Calculated properties

* ZnMe2 adsorbed on Si(111), with one H on each top Si atom, undissociated, 0.87 molecules/nm²: r2SCAN+rVV10 shortest nonbonded distance from Zn of the adsorbed species to H of the substrate surface 2.40 Å
* ZnEt2 adsorbed on TiN(111), with a full layer of NH in the places of the next N, coverage 0.68 per nm², intact: r2SCAN+rVV10 (remark: an idealized termination) shortest nonbonded distance from Zn of the adsorbed species to H of the substrate surface 2.67 Å
* ZnEt2 adsorbed on Si0.5Ge0.5(100)-(2×1), with one H on each dimer atom, undissociated, 0.82 molecules/nm²: r2SCAN+rVV10 (remark: one random arrangement of the alloy; at best metastable, as a reacted form is lower in r2SCAN+rVV10) shortest nonbonded distance from Zn of the adsorbed species to H of the substrate surface 2.40 Å